Calculations on the aqueous cleavage of the Si-N bond of Si(NH2)F2-N(SiH3)2 (a cluster model of silicon nitride) by HF2⁻ (3 further explicit waters, etchant at 1 mol/L, associative path) with PBE0-D3(BJ)/SMD//B3LYP-D4 (remark: this method missed its lab check) yield a free energy of adduct intermediate IM3 with respect to the isolated reactants at 25 °C of -30.8 kJ mol⁻¹, a ΔG(TS4) vs. separated reactants (H transfer, 25 °C) of 1.1 kJ mol⁻¹, a ΔG for forming the fourth intermediate, an adduct, from the isolated reactants at 25 °C of -34.5 kJ mol⁻¹, a Gibbs free energy of the fifth transition state (2 H transfers) relative to the separated reactants at 25 °C of -5.2 kJ mol⁻¹, a ΔG(INT5, adduct) at 25 °C relative to separated reactants of -26.9 kJ mol⁻¹ and a Gibbs free energy of TS6 (Si-N bond cleavage) relative to the separated reactants at 25 °C of -13.3 kJ mol⁻¹.
Calculations on the aqueous-phase attack of the OH⁻ ion that cleaves the Si–N bond of SiF3-NHSi(OH)3 (a cluster representing silicon nitride) (3 additional explicit H₂O, etchant at 1 mol L⁻¹, associative reaction path) with r2SCAN-D4/SMD//B3LYP-D4 (remark: this method missed its lab check) yield a free energy of adduct intermediate IM3 with respect to the isolated reactants at 25 °C of -84.4 kJ mol⁻¹, a ΔG(isolated reactants → Si–N cleavage TS4) at 25 °C of -71.6 kJ mol⁻¹ and a G_rel of the product complex (25 °C, reference: infinitely separated reactants) of -112.7 kJ mol⁻¹.
With LC-ωPBE-D3(BJ)/SMD//B3LYP-D4, we obtain for the aqueous-phase attack of the H2F3⁻ ion that cleaves the Si–N bond of SiF3-N(SiH3)2 (a cluster representing silicon nitride) (3 additional explicit H₂O, etchant at 1 mol L⁻¹, associative reaction path) (remark: this method missed its lab check) a free energy of adduct intermediate IM3 with respect to the isolated reactants at 25 °C of -58.1 kJ mol⁻¹ and a G_rel of the product complex (25 °C, reference: infinitely separated reactants) of -62.1 kJ mol⁻¹.
With PBE0-D3(BJ)/SMD//B3LYP-D4, we obtain for the aqueous-phase attack of the H2PO4⁻ ion that cleaves the Si–N bond of SiF3-NHSiH3 (a cluster representing silicon nitride) (3 additional explicit H₂O, etchant at 1 mol L⁻¹, associative reaction path) (remark: this method missed its lab check) a free energy of adduct intermediate IM3 with respect to the isolated reactants at 25 °C of -41.9 kJ mol⁻¹, a ΔG(isolated reactants → Si–N cleavage TS4) at 25 °C of -4.1 kJ mol⁻¹ and a G_rel of the product complex (25 °C, reference: infinitely separated reactants) of -49.2 kJ mol⁻¹.
With ωB97M-V/SMD//B3LYP-D4, we obtain for Si–Cl hydrolysis of SiCl3-Cl (aqueous, HF-assisted) (3 additional explicit H₂O, etchant at 1 mol L⁻¹, associative reaction path) (remark: this method missed its lab check) a free energy of adduct intermediate IM3 with respect to the isolated reactants at 25 °C of 21.2 kJ mol⁻¹, a ΔG(isolated reactants → Si–Cl cleavage TS4) at 25 °C of 26.0 kJ mol⁻¹ and a G_rel of the product complex (25 °C, reference: infinitely separated reactants) of -20.6 kJ mol⁻¹.
With DLPNO-CCSD(T)/CBS//B3LYP-D4 plus ωB97M-V/SMD solvation, we obtain for the reaction of SiH2(NH2)-NHSiH3 (H-rich nitride or polysilazane model cluster) with HF2⁻ in water to break the Si–N bond (3 additional explicit H₂O, etchant at 1 mol L⁻¹, associative reaction path) (remark: this method missed its lab check) a free energy of adduct intermediate IM3 with respect to the isolated reactants at 25 °C of -1.8 kJ mol⁻¹ and a G_rel of the product complex (25 °C, reference: infinitely separated reactants) of -41.3 kJ mol⁻¹.
With PBE0-D3(BJ)/SMD//B3LYP-D4, we obtain for the aqueous cleavage of the Ge-N bond of Ge(OH)3-NHGeH3 (a cluster model of germanium oxynitride) by OH⁻ (3 additional explicit H₂O, etchant at 1 mol L⁻¹, associative reaction path) (remark: this method missed its lab check) a free energy of adduct intermediate IM3 with respect to the isolated reactants at 25 °C of 10.8 kJ mol⁻¹, a ΔG(isolated reactants → Ge–N cleavage TS4) at 25 °C of 16.0 kJ mol⁻¹ and a G_rel of the product complex (25 °C, reference: infinitely separated reactants) of -17.8 kJ mol⁻¹.
With ωB97M-V/SMD//B3LYP-D4, we obtain for Si(NH2)3–NHSi(CH3)3 + H3O⁺(aq) (Si–N acid hydrolysis, SiCN cluster model) (3 additional explicit H₂O, etchant at 1 mol L⁻¹, associative reaction path) (remark: this method missed its lab check) a free energy of adduct intermediate IM3 with respect to the isolated reactants at 25 °C of -84.2 kJ mol⁻¹, a ΔG for forming the fourth intermediate, an adduct, from the isolated reactants at 25 °C of -31.1 kJ mol⁻¹, a ΔG (separated reactants → TS5, H transfer, T = 25 °C) of -26.9 kJ mol⁻¹, a ΔG(INT5, adduct) at 25 °C relative to separated reactants of -62.7 kJ mol⁻¹ and a G_rel of the product complex (25 °C, reference: infinitely separated reactants) of -116.4 kJ mol⁻¹.
With ωB97M-V/SMD//B3LYP-D4, we obtain for the aqueous-phase attack of the OH⁻ ion that cleaves the Si–N bond of Si(NH2)(OH)2-NH2 (a cluster representing silicon nitride) (3 additional explicit H₂O, etchant at 1 mol L⁻¹, associative reaction path) (remark: this method missed its lab check) a free energy of adduct intermediate IM3 with respect to the isolated reactants at 25 °C of 3.8 kJ mol⁻¹, a ΔG(TS4) vs. separated reactants (H transfer, 25 °C) of 26.0 kJ mol⁻¹, a ΔG for forming the fourth intermediate, an adduct, from the isolated reactants at 25 °C of 12.5 kJ mol⁻¹, a ΔG(INT5, adduct) at 25 °C relative to separated reactants of 9.3 kJ mol⁻¹ and a G_rel of the product complex (25 °C, reference: infinitely separated reactants) of -48.1 kJ mol⁻¹.
With LC-ωPBE-D3(BJ)/SMD//B3LYP-D4, we obtain for aqueous-phase scission of the hafnium–oxygen bond in Hf(OH)3-OHf(OH)3 (a molecular model for HfO2) by the HF2⁻ ion (plus 3 explicit H2O, etchant conc. 1 M, route beginning with attachment of the incoming group to the metal) (remark: this method missed its lab check; includes the metal's uptake of water; the metal may hold too few waters; forms with a further bridge, which can be much lower, were left out) an IM3 free energy (ΔG) measured from the separate reactants at 25 °C with a new group other than water attached to the metal before bond cleavage of -165.5 kJ mol⁻¹, a ΔG(isolated reactants → Hf–O cleavage TS4) at 25 °C of -116.5 kJ mol⁻¹ and a G_rel of the product complex (25 °C, reference: infinitely separated reactants) of -121.8 kJ mol⁻¹.
With DLPNO-CCSD(T)/CBS//B3LYP-D4 plus ωB97M-V/SMD solvation, we obtain for the aqueous cleavage of the Si-N bond of Si(NH2)3-N(SiH3)2 (a cluster model of silicon nitride) by acid hydrolysis with H3O⁺ (3 further explicit waters, etchant at 1 mol/L, associative path) (remark: this method missed its lab check) a free energy of adduct intermediate IM3 with respect to the isolated reactants at 25 °C of -94.4 kJ mol⁻¹, a ΔG for forming the fourth intermediate, an adduct, from the isolated reactants at 25 °C of -14.1 kJ mol⁻¹, a ΔG (separated reactants → TS5, H transfer, T = 25 °C) of -8.6 kJ mol⁻¹, a ΔG(INT5, adduct) at 25 °C relative to separated reactants of -27.0 kJ mol⁻¹, a Gibbs free energy of TS6 (Si-N bond cleavage) relative to the separated reactants at 25 °C of -21.1 kJ mol⁻¹ and a G_rel of the product complex (25 °C, reference: infinitely separated reactants) of -104.3 kJ mol⁻¹.
With ωB97M-V/C-PCM//B3LYP-D4, we obtain for HF2⁻-induced silicon–oxygen bond cleavage in SiF3–OB(OH)3⁻ (a molecular model of borosilicate glass) in aqueous medium (3 additional explicit H₂O, etchant at 1 mol L⁻¹, associative reaction path) (remark: this method missed its lab check; continuum solvation is poor at so high a charge) a free energy of adduct intermediate IM3 with respect to the isolated reactants at 25 °C of -10.2 kJ mol⁻¹, a ΔG(isolated reactants → Si–O cleavage TS4) at 25 °C of 13.6 kJ mol⁻¹ and a G_rel of the product complex (25 °C, reference: infinitely separated reactants) of -30.1 kJ mol⁻¹.
Calculations on the aqueous-phase reaction of HF with the borosilicate glass cluster model SiF3-OB(OH)3⁻ that breaks the Si–O bond (3 additional explicit H₂O, etchant at 1 mol L⁻¹, associative reaction path) with r2SCAN-D4/SMD//B3LYP-D4 (remark: this method missed its lab check) yield a free energy of adduct intermediate IM3 with respect to the isolated reactants at 25 °C of -24.2 kJ mol⁻¹, a ΔG for forming the fourth intermediate, an adduct, from the isolated reactants at 25 °C of -21.2 kJ mol⁻¹, a G_rel of the 5th TS (Si-O bond scission, T = 25 °C, referenced to separated reactants) of -3.4 kJ mol⁻¹ and a G_rel of the product complex (25 °C, reference: infinitely separated reactants) of -20.7 kJ mol⁻¹.
Calculations on Si–N bond cleavage in Si(NH2)3-NHSi(CH3)3 (a cluster model of SiCN) by HF together with H3O⁺ in aqueous solution (microsolvated by 3 additional H2O, c(preassociated etchant) = 1 mol/L, associative path) with PBE0-D3(BJ)/SMD//B3LYP-D4 (remark: this method missed its lab check) yield a free energy of adduct intermediate IM3 with respect to the isolated reactants at 25 °C of -151.6 kJ mol⁻¹, a ΔG(TS4) vs. separated reactants (H transfer, 25 °C) of -131.4 kJ mol⁻¹, a ΔG for forming the fourth intermediate, an adduct, from the isolated reactants at 25 °C of -127.4 kJ mol⁻¹, a ΔG (separated reactants → TS5, H transfer, T = 25 °C) of -118.2 kJ mol⁻¹, a ΔG(INT5, adduct) at 25 °C relative to separated reactants of -139.1 kJ mol⁻¹ and a Gibbs free energy of TS6 (Si-N bond cleavage) relative to the separated reactants at 25 °C of -104.4 kJ mol⁻¹.
With PBE0-D3(BJ)/SMD//B3LYP-D4, we obtain for the aqueous cleavage of the Si-O bond of SiF3-OGe(OH)3 (a cluster model of SiGe's oxide) by HF (3 further explicit waters, etchant at 1 mol/L, associative path) (remark: this method missed its lab check) a free energy of adduct intermediate IM3 with respect to the isolated reactants at 25 °C of 8.5 kJ mol⁻¹, a ΔG for forming the fourth intermediate, an adduct, from the isolated reactants at 25 °C of 22.4 kJ mol⁻¹, a G_rel of the 5th TS (Si-O bond scission, T = 25 °C, referenced to separated reactants) of 26.0 kJ mol⁻¹ and a G_rel of the product complex (25 °C, reference: infinitely separated reactants) of 1.5 kJ mol⁻¹.
With LC-ωPBE-D3(BJ)/SMD//B3LYP-D4, we obtain for the aqueous-phase attack of the H2F3⁻ ion that cleaves the Si–N bond of Si(NH2)2(OH)-NHSiH3 (a cluster representing silicon nitride) (3 additional explicit H₂O, etchant at 1 mol L⁻¹, associative reaction path) (remark: this method missed its lab check) a free energy of adduct intermediate IM3 with respect to the isolated reactants at 25 °C of -73.3 kJ mol⁻¹, a ΔG for forming the fourth intermediate, an adduct, from the isolated reactants at 25 °C of -33.8 kJ mol⁻¹, a ΔG (separated reactants → TS5, H transfer, T = 25 °C) of -32.1 kJ mol⁻¹, a ΔG(INT5, adduct) at 25 °C relative to separated reactants of -38.6 kJ mol⁻¹, a Gibbs free energy of TS6 (Si-N bond cleavage) relative to the separated reactants at 25 °C of -25.5 kJ mol⁻¹ and a G_rel of the product complex (25 °C, reference: infinitely separated reactants) of -65.7 kJ mol⁻¹.
With LC-ωPBE-D3(BJ)/SMD//B3LYP-D4, we obtain for the aqueous cleavage of the Si-Si bond of Si(OSiH3)3-SiH3 (a cluster model of silicon under its native oxide) by water (associative mechanism, in pure water, 3 extra water molecules treated explicitly) (remark: this method missed its lab check) an INT3 free energy at 25 °C referenced to infinitely separated reactants (after bond scission, with a new group on the reaction center) of 98.0 kJ mol⁻¹ and a G_rel of the product complex (25 °C, reference: infinitely separated reactants) of -89.0 kJ mol⁻¹.
With ωB97M-V/C-PCM//B3LYP-D4, we obtain for the attack of H2SO4(aq) that breaks the Si–N bond of Si(NH2)2(OH)-NHSiH3 (a cluster representing silicon nitride) (microsolvated by 3 additional H2O, c(preassociated etchant) = 1 mol/L, associative path) (remark: this method missed its lab check) a free energy of adduct intermediate IM3 with respect to the isolated reactants at 25 °C of -92.9 kJ mol⁻¹, a ΔG for forming the fourth intermediate, an adduct, from the isolated reactants at 25 °C of -68.9 kJ mol⁻¹, a Gibbs energy of the fifth transition state relative to the separated reactants (Si-O forms, 25 °C) of -47.9 kJ/mol, a ΔG(INT5, adduct) at 25 °C relative to separated reactants of -109.2 kJ mol⁻¹, a Gibbs free energy of TS6 (Si-N bond cleavage) relative to the separated reactants at 25 °C of -90.1 kJ mol⁻¹ and a G_rel of the product complex (25 °C, reference: infinitely separated reactants) of -121.7 kJ mol⁻¹.
With ωB97M-V/C-PCM//B3LYP-D4, we obtain for the SiF3-OSi(OH)3 + 2 HF reaction (aqueous, Si-O cleavage, SiO2 cluster model) (microsolvated by 3 additional H2O, c(preassociated etchant) = 1 mol/L, associative path) (remark: this method missed its lab check) a free energy of adduct intermediate IM3 with respect to the isolated reactants at 25 °C of 7.3 kJ mol⁻¹, a ΔG(isolated reactants → Si–O cleavage TS4) at 25 °C of 15.8 kJ mol⁻¹ and a G_rel of the product complex (25 °C, reference: infinitely separated reactants) of 3.4 kJ mol⁻¹.
Calculations on the attack of HF(aq) that breaks the Si–N bond of Si(NH2)3-NHSi(OH)3 (a cluster representing silicon nitride) (3 additional explicit H₂O, etchant at 1 mol L⁻¹, associative reaction path) with ωB97M-V/C-PCM//B3LYP-D4 (remark: this method missed its lab check) yield a free energy of adduct intermediate IM3 with respect to the isolated reactants at 25 °C of -15.8 kJ mol⁻¹, a ΔG(isolated reactants → Si–N cleavage TS4) at 25 °C of -13.3 kJ mol⁻¹ and a G_rel of the product complex (25 °C, reference: infinitely separated reactants) of -88.1 kJ mol⁻¹.
With ωB97M-V/C-PCM//B3LYP-D4, we obtain for the bond-breaking attack of water aided by ethylenediamine on the Si–Si bond of the Si model cluster Si(SiH3)(OH)2-SiH3 in aqueous solution (3 additional explicit H₂O, etchant at 1 mol L⁻¹, associative reaction path) (remark: this method missed its lab check) an INT3 free energy at 25 °C referenced to infinitely separated reactants (after bond scission, with a new group on the reaction center) of 0.1 kJ mol⁻¹, a ΔG(TS4) vs. separated reactants (H transfer, 25 °C) of 17.1 kJ mol⁻¹ and a G_rel of the product complex (25 °C, reference: infinitely separated reactants) of -107.7 kJ mol⁻¹.
Calculations on the aqueous cleavage of the Si-O bond of Si(NHSiH3)(OSiH3)(OH)-OSiH3 (a cluster model of silicon oxynitride) by water (helped by H3PO4) (3 further explicit waters, etchant at 1 mol/L, associative path) with ωB97M-V/SMD//B3LYP-D4 (remark: this method missed its lab check) yield a free energy of adduct intermediate IM3 with respect to the isolated reactants at 25 °C of 77.6 kJ mol⁻¹, a ΔG(isolated reactants → Si–O cleavage TS4) at 25 °C of 77.7 kJ mol⁻¹ and a G_rel of the product complex (25 °C, reference: infinitely separated reactants) of 41.8 kJ mol⁻¹.